Simulation summary

- rhombohedral NiGaGe2O6 [R3], on the lattice of NiGaPb2O6: TM magnetic moment per atom 0.16 μ_B/atom
- Mo3Co2NiSi3 [P3m1]: PET-OMat-S (machine-learned potential) elastic stiffness c44 57.85 GPa, Poisson's ratio (Voigt–Reuss–Hill average) 0.396, longitudinal acoustic velocity (polycrystalline average) 5.750 km s⁻¹, polycrystalline transverse sound velocity 2.390 km s⁻¹, θD from the mean sound velocity 331.0 K
- Ta2Se [P4/nmm], -1% biaxial strain in the (001) plane: r²SCAN+D3(BJ) electronic density of states near the Fermi level (within about 0.2 eV) 0.623 states/eV per atom, total energy per atom referenced to zero strain 4.140 meV atom⁻¹, average in-plane normal stress (+ tensile, − compressive) -3.645 GPa
- Pt7Cu [Fm-3m], +2% uniaxial strain along [111], other dimensions held: HSE06 calculated band-gap energy 0.00 eV
- tetragonal In3P2As [P-4m2], P-4m2 order with 22% unlike pairs: HSE06 average volume per atom 26.6 Å^3/atom
- hexagonal Te2Se [P63mc], +1.5% uniaxial strain along [0001]: TASK average electron effective mass 0.17 m_e
- rhombohedral MgMn2HfO6 [R3]: r²SCAN average volume per atom 10.7 Å^3/atom
- monoclinic C2H12Ga2N2 [P21/c], at 2 GPa: PET-OMat-S+D3(BJ) (machine-learned potential) average volume per atom 8.3 Å^3/atom
- tetragonal In5PSb4 [I-4], at 3 GPa: r²SCAN cell length a 9.960 Å, unit-cell edge length c 6.307 Å, theoretical density 5.797 g cm⁻³, average distance from each atom to its closest neighbor 2.655 Å
- tetragonal PtCuO4 [I41md]: PBEsol average volume per atom 10.2 Å^3/atom
- tetragonal CoS [I4/m]: HSE12 calculated band-gap energy 0.00 eV
- trigonal VWS3Se [P3m1]: sX-LDA magnetic moment per atom 0.17 μ_B/atom